First-principles data

r2SCAN+rVV10 with HSE06 band edges run on ordered Hf₀.₇₅Zr₀.₂₅S₂ (R3̄m), zirconium antisite on the hafnium site, in the growth that favours it most finished: formation energy with Fermi level at valence band top (charge +2) = 0.99 eV, formation energy with Fermi level at valence band top (charge 0) = 0.04 eV
r2SCAN with HSE06 band edges run on Ag₁₀Si₃S₁₁ (P1̄), sulfur monovacancy, site 2i at 0.28 0.16 0.61, in the growth that favours it most (remark: further charges may be stable) finished: formation energy with Fermi level in mid gap = 1.68 eV
r2SCAN with HSE06 band edges run on PbB₄O₇ (Pmn2₁), lead monovacancy, in the growth that favours it most finished: formation energy with Fermi level at valence band top (charge +2) = 3.14 eV, formation energy with Fermi level at valence band top (charge -1) = 3.85 eV, formation energy with Fermi level at valence band top (charge -2) = 5.09 eV
r2SCAN with HSE06 band edges run on ordered Cd₀.₂₅Zn₀.₇₅S (P4̄3m), zinc monovacancy finished: zero phonon line (electron capture at charge -1) = 1.72 eV, relaxation energy (electron capture at charge -1) = 0.45 eV, mean phonon energy (electron capture at charge -1) = 23 meV, lower bound on the Huang Rhys factor (electron capture at charge -1) = 19.9, classical barrier to nonradiative capture (electron capture at charge -1) = 0.91 eV, emission peak if radiative (electron capture at charge -1) = 1.28 eV
r2SCAN+rVV10 run on (201) stibnite Sb₂S₃ surface, 2 Sb termination above 2 S, 2 S, S (out of SbS), Sb (out of SbS), Sb, a half-occupied layer of S and 2 S, from the bulk band edges finished: ionization potential = 5.76 eV
hybrid DFT (HSE06) run on β-Ga₂O₃ (C2/m), complex of a hafnium-for-gallium substitution and a zinc-for-gallium substitution finished: net spin moment (charge +1) = 1 μB, net spin moment (charge 0) = 0 μB
hybrid DFT (HSE06) run on SrAlSiH (P3m1), (10-10) surface, ending in AlH over Si, from the bulk band edges finished: ionization potential = 5.75 eV
r2SCAN+rVV10 run on (0001) Mg₃BiSb surface (P3m1), a half-occupied layer of Mg termination above Bi, from the bulk band edges finished: electron affinity = 3.33 eV
r2SCAN+rVV10 with HSE06 band edges run on C₁₉H₂₀O (Cmc2₁), hydrogen monovacancy, site 8b at 0.09 0.03 0.13, in equilibrium with the phases into which the crystal would decompose finished: formation energy with Fermi level at valence band top (charge +1) = 0.37 eV, formation energy with Fermi level at valence band top (charge 0) = 1.44 eV, formation energy with Fermi level at valence band top (charge -1) = 5.08 eV
DFT (r2SCAN) run on (110) Y₄GeO₈ surface (Pnma), YO termination above O finished: filled surface states above valence top = 0.38 eV, empty surface states below conduction bottom = 1.68 eV, tensile surface stress averaged over directions = 0.0 N/m
DFT (r2SCAN) run on (101) Ni₄Ir₃ surface (I4/mmm), Ni termination above Ir, Ni, Ir, Ni and Ir finished: tensile surface stress averaged over directions = 2.0 N/m
DFT (r2SCAN) run on Ag₂NiRhF₈ (P2/m) finished: net moment = 0.08 μB per atom
r2SCAN+rVV10 run on (010) C₁₈H₁₂CuKN₂O₂ surface (P1̄), H termination above H (out of CH), a half-occupied layer of H, C, a half-occupied layer of C, C (out of C₂H), a half-occupied layer of C, a half-occupied layer of C, H, CH (out of C₂H), a half-occupied layer of C, H, N, a half-occupied layer of H, C (out of CH), H, 2 C, C and H, from the bulk band edges finished: ionization potential = 3.66 eV
hybrid DFT (HSE06) run on CaSc₂TiO₆ (R3), oxygen monovacancy, site 9b at 0.08 0.71 0.28 (remark: further charges may be stable) finished: transition level above valence band (+2/+1) = 3.59 eV, transition level below conduction band (+2/+1) = 1.61 eV, transition level above valence band (+1/0) = 4.16 eV, transition level below conduction band (+1/0) = 1.04 eV
r2SCAN+rVV10 run on (331̄) Mg₂MnTe₃ surface (Cc), Mg₂MnTe₃ termination above Mg₂MnTe₃, from the bulk band edges finished: electron affinity = 3.42 eV
r2SCAN+rVV10 with HSE06 band edges run on molybdenite (MoS₂) (P6₃/mmc), interstitial lithium, in the growth that favours it most finished: formation energy with Fermi level in mid gap = 0.47 eV
hybrid DFT (HSE06) run on (11̄0) C₇H₁₂Li₂O₁₁S surface (P1̄), Li termination above O and H, from the bulk band edges finished: ionization potential = 5.88 eV
r2SCAN+rVV10 run on Rb3Nb2Br9 (P63/mmc), (10-10) surface, ending in Br over half a plane of Rb and 4 Br finished: outer atoms move out from slab middle (Br) = 0.00 Å
r2SCAN with HSE06 band edges run on Hf3GeO8 (P-43m), interstitial O, in the growth that favours it most (remark: further charges may be stable) finished: formation energy with Fermi level in mid gap = 2.66 eV
r2SCAN with HSE06 band edges run on YP5 (P21/m), N on P's site, site 2e at 0.28 0.25 0.89, in the growth that favours it most finished: formation energy with Fermi level at valence band top (charge +1) = 2.01 eV, formation energy with Fermi level at valence band top (charge 0) = 1.58 eV
DFT (r2SCAN) run on 2H-WS₂, complex of a chlorine-for-sulfur substitution and a tantalum-for-tungsten substitution finished: lowest energy found relative to the nearest pair (charge 0, 3.96 Å apart) = 0.29 eV, lowest energy found relative to the nearest pair (charge 0, 4.6 Å apart) = 0.53 eV, lowest energy found relative to the nearest pair (charge 0, 5.06 Å apart) = 0.31 eV
hybrid DFT (HSE06) run on Rb₂YScTe₄ (P2/m), rubidium monovacancy, site 1a at 0 0 0 (remark: further charges may be stable) finished: transition level above valence band (0/-1) = 0.04 eV, transition level below conduction band (0/-1) = 1.72 eV
DFT (r2SCAN) run on zinc-blende InP, migration of the sodium interstitial, charge state +1 finished: migration barrier (in all three dimensions) = 0.90 eV
r2SCAN with HSE06 band edges run on Sr₃Co(CN)₃ (P6₃/m), carbon monovacancy finished: zero phonon line (electron capture at charge 0) = 0.85 eV, relaxation energy (electron capture at charge 0) = 0.42 eV, mean phonon energy (electron capture at charge 0) = 71 meV, classical barrier to nonradiative capture (electron capture at charge 0) = 0.11 eV